* Pd3Hf in Pm-3m, no. 221: PBEsol Poisson's ratio (Voigt–Reuss–Hill average) 0.299, polycrystalline P-wave velocity 4.996 km/s, transverse elastic wave velocity in the polycrystal 2.677 km/s, elastic Debye temperature θD 357.7 K
* ordered Cs0.5Rb0.5Li2Bi in Pmm2, no. 25: r²SCAN volume per atom 32.7 Å^3/atom
* HfCo3 in Pm-3m, no. 221, same cell size and shape as HfIr3: HSE06 N(E) within ~0.2 eV of EF 0.330 states/eV per atom, spin polarization near EF 99.96 %, maximum local spin moment 1.863 μB
* ilmenite LiNbO3, biaxially strained by +2% in the (11-20) plane: M06-SX computed energy band gap 6.17 eV; vs experimental value: unstrained LiNbO3 (R3c): band gap = 4.0 eV (approximate value)
* ordered Cd0.75Zn0.25Se0.75Te0.25 in Cm, no. 8, +1.5% strain applied along the [100] axis: HSE06 computed energy band gap 1.27 eV
* ZrNbSb in I4/mmm, no. 139: optB88-vdW volume per atom 21.3 Å^3/atom
* SrCaLa2Pt in P4/mmm, no. 123: vdW-DF-cx N(E) within ~0.2 eV of EF 1.073 states/eV per atom
* ordered ScTe0.5Se1.5 in Cm, no. 8: PBEsol volume per atom 22.0 Å^3/atom
* ordered GaP0.25As0.5Sb0.25 in I-42m, no. 121: r²SCAN E_f -0.40 eV atom⁻¹
* BaZnInSn in R3m: r²SCAN basal-plane ρλ 24.22 10⁻¹⁶ Ω m², (ρλ)_c 27.83 10⁻¹⁶ Ω m²
* Au2Cu3 in I4/mmm, no. 139, P = 12 GPa: WC N(E) within ~0.2 eV of EF 0.282 states/eV per atom
* ordered Cs0.5Rb0.5H2N in Pm, no. 6: r²SCAN elastic Debye temperature θD 198.1 K